Computed values

ordered MgTe0.8Se0.2 (space group P3m1, No. 156) (evaluated at temperature T = 300 K) was studied in r2SCAN+rVV10, where its median free path (heat carriers) equals 74 nm, its median speed (heat carriers) equals 1.7 km/s and its median lifetime (heat carriers) equals 41 ps.
P-type transport in wurtzite-derived MgGeN2 was studied in HSE06+SOC, where its Seebeck coefficient at 600 K (doping 1e+18 per cm³) equals 669 μV/K, its Seebeck coefficient at 600 K (doping 1e+19 per cm³) equals 471 μV/K, its Seebeck coefficient at 600 K (doping 1e+20 per cm³) equals 282 μV/K and its Seebeck coefficient at 600 K (doping 1e+21 per cm³) equals 135 μV/K.
P-type transport in SnBa2SbAs (space group P21/m, No. 11) was studied in HSE06+SOC, where its Seebeck coefficient at 600 K (doping 1e+18 per cm³) equals -103 μV/K, its Seebeck coefficient at 600 K (doping 1e+19 per cm³) equals 276 μV/K, its Seebeck coefficient at 600 K (doping 1e+20 per cm³) equals 168 μV/K and its Seebeck coefficient at 600 K (doping 1e+21 per cm³) equals 32 μV/K.
Na2Ba2B10O19H2 (space group C2, No. 5) (evaluated at temperature T = 300 K) was studied in DFT (r2SCAN), where its cubic forces at classical thermal displacements percent of harmonic equals 12, its four phonon percent of heat carrying phonons scattering equals 17 and its tunnelling percent of conductivity equals 21.
Mg2Ge2As3P (space group C2, No. 5) was studied in DFT (r2SCAN), where its refractive indices for light polarised (along b) equals 3.046, its refractive indices for light polarised (at θ = 25° from z and φ = 180° from x) equals 3.052 and its refractive indices for light polarised (at θ = 65° from z and φ = 0° from x) equals 3.181.
Within hybrid DFT (HSE06), LiNO3 (space group R-3c, No. 167) is found to have an electronic permittivity of 2.52, a refractive index of 1.59, a birefringence of 0.265, a reflectance below the gap of 0.051 and an electronic polarisability of 3.79 Å³ per formula unit. As measured, it has a refractive index of 1.435 (at 589 nm, along c).
La4N2Te2Se (space group C2/m, No. 12) was studied in r2SCAN+rVV10, where its isochoric specific heat at 298 K equals 0.225 J/(g K).
Bi2HoO4Br (space group P4/mmm, No. 123) (evaluated at temperature T = 300 K) was studied in DFT (r2SCAN), where its median speed (heat carriers along the best direction) equals 1.9 km/s and its median lifetime (heat carriers along the best direction) equals 17 ps.